At the GGA-PBE level, ScCoAl5 (P4/mmm) shows a ρ<sub>calc</sub> of 3.49 g/cm^3, a decomposition energy ΔE<sub>d</sub> (compound minus competing phases) of -8 meV per atom, a cohesive energy of the solid of 4.24 eV atom⁻¹ and a density of states at the Fermi level of 0.33 per eV per atom.